Calculated properties

According to rev-vdW-DF2, orthorhombic C2Ge5Si3 [Imm2, no. 44] (remark: doubtful: it includes the strain energy of another functional's geometry) has an energy of formation of 0.40 eV per atom.
At the DFT-r2SCAN level, rhombohedral Co6Nb2Ta5 [R-3m, no. 166] shows an energy of formation of -0.15 eV per atom.
According to r2SCAN+SOC, orthorhombic Ba3Sr [Cmcm, no. 63] (remark: doubtful: it includes the strain energy of another functional's geometry) has an energy of formation of 0.00 eV per atom.
According to DFT-PBEsol, Mg2SbPO6 [Cmcm] has an energy of formation of -2.42 eV per atom.
At the DFT-r2SCAN level, cubic AlPd [P213, no. 198] shows an energy of formation of -0.93 eV per atom. Measurements on AlPd (phase not stated) find a formation enthalpy of -39 kcal/mol, or -0.846 eV/atom (298 K).
According to PET-OMat-S (machine-learned potential), tetragonal Au3BiMg2 [P4/mmm, no. 123] has an energy of formation of -0.41 eV per atom.
At the DFT-HSE06 level, hexagonal AuPd6Sn [P-6m2, no. 187] shows an energy of formation of -0.39 eV per atom.
According to DFT (LDA), orthorhombic Bi2MoO6 [Aea2, no. 41] (remark: doubtful: it includes the strain energy of another functional's geometry) has an energy of formation of -1.94 eV per atom.
According to r2SCAN+SOC, monoclinic Hf2Si4Ta3 [P21/c, no. 14] (remark: doubtful: it includes the strain energy of another functional's geometry) has an energy of formation of -0.81 eV per atom.
According to DFT-r2SCAN, Ta2V2Si4As3P [I4mm] has an energy of formation of -0.50 eV per atom.
At the DFT-r2SCAN level, GaNbO4 [I41md] shows an energy of formation of -2.52 eV per atom.
At the SevenNet-l3i5 (machine-learned potential) level, hexagonal LuNiPb [P-62m, no. 189] shows an energy of formation of -0.43 eV per atom.
According to DFT-r2SCAN, tetragonal AsScY [P4/nmm, no. 129] has an energy of formation of -1.21 eV per atom.
According to DFT (LDA), trigonal Ag5Cu4 [P31m, no. 157] (remark: doubtful: it includes the strain energy of another functional's geometry) has an energy of formation of 0.12 eV per atom.
According to PET-OMat-S (machine-learned potential), monoclinic Ba5Cd4Pd4Sr [C2/m, no. 12] has an energy of formation of -0.44 eV per atom.
According to optB88-vdW, rhombohedral Cs2CuRb3Sb2 [R3m, no. 160] has an energy of formation of -0.53 eV per atom.